At the r²SCAN level, RbAg₃Se₂ [C2/m] shows a net magnetic moment μ of 0.0 μB/atom.
At the GGA-PBE level, Li₅Zn₂Al [P2₁/m] shows a net magnetic moment μ of 0.0 μB/atom.
According to GGA-PBE, NiHf₂O₅ [I4/m] has a net magnetic moment μ of 0.0 μB/atom.
According to GGA-PBE, BiZnO₂I [P4mm] has a net magnetic moment μ of 0.0 μB/atom.